[r2SCAN on HSE06 geometries] 4H-SiC [P63mc], interstitial F next to interstitial O, 4H polytype, charge 0, spin 1/2, about Cs symmetry, nucleus: Si with 1 O at 1.76 Å and 4 C at 1.83 to 2.22 Å, 2.22 Å from the atom with the most spin (remark: this charge is never the stable one; the isotropic part lacks core polarization): isotropic HFCC of ²⁹Si = 23.4 MHz, axial spin-dipolar term b of the ²⁹Si A-tensor (A∥ = a_iso + 2b) = -1.98 MHz
[DD-PBE0 on HSE06 geometries] Si-I, Al_Si–C_i center, charge 0, spin 1/2, about C2v symmetry, nucleus: Si with 4 Si at 2.35 to 2.36 Å, 8.95 Å from the atom with the most spin, mean of 4 alike (remark: rough, as it's sensitive to the k-mesh; the isotropic part lacks core polarization): isotropic HFCC of ²⁹Si = -5.13 MHz, axial spin-dipolar term b of the ²⁹Si A-tensor (A∥ = a_iso + 2b) = -0.23 MHz
[DD-PBE0 on HSE06 geometries] α-quartz SiO2 [#154], Ge_Si–F_i center, charge 0, spin 1/2, about C1 symmetry, nucleus: Si with 4 O at 1.60 to 1.63 Å, 2.93 Å from the atom with the most spin (remark: HSE06, which gave the structure, may spread the hole too far; the isotropic part lacks core polarization): isotropic HFCC of ²⁹Si = 0.86 MHz, axial spin-dipolar term b of the ²⁹Si A-tensor (A∥ = a_iso + 2b) = -0.59 MHz
[DFT-HSE06] β-Si3N4, Fe_i, charge 0, spin 1, about S6 symmetry, nucleus: Si with 4 N at 1.73 to 1.74 Å, 3.46 Å from the atom with the most spin, mean of 6 alike (remark: the isotropic part lacks core polarization): isotropic HFCC of ²⁹Si = 3.88 MHz, axial spin-dipolar term b of the ²⁹Si A-tensor (A∥ = a_iso + 2b) = -0.47 MHz